r²SCAN gives A15 Nb3Al [Pm-3n] a mean formation energy of a set of vacancies of 2.13 eV.
r²SCAN predicts that alpha-boron suboxide has a calculated density of 2.62 g cm⁻³, an energy relative to competing phases of -41 meV/atom and an atomization energy per atom of 6.47 eV atom⁻¹. Experiment gives B6O (R-3m) a density of 2.601 g/cm³.
derived from HSE06, and from the study of doping limits (r2SCAN, against HSE06's band edges) gives calcium stannate [No. 148] an energy difference between the n-type and p-type doping limits of 2.99 eV.
r²SCAN gives Ag3AuCd intermetallic [No. 11] a total magnetic moment per atom of 0.00 μB/atom.